We ran PET-OMAD-S+D3(BJ) (machine-learned potential) on 2H-SnS2 (under biaxial strain of +1.6% in the (0001) plane) and found that its energy relative to the unstrained structure is 4.605 meV per atom and its average of the two in-plane principal stresses (tension taken as positive) is 2.143 GPa.